compound	space group	theory	average electron effective mass [m₀]
alpha-LiFeO2-type InLiO2	-	r²SCAN	0.31
SrCaGe	Pnma	r2SCAN+rVV10	0.28